DFT results

Calculations on C6H8N2O2 (space group P21/c) with sX-LDA yield a calculated band gap of 2.88 eV.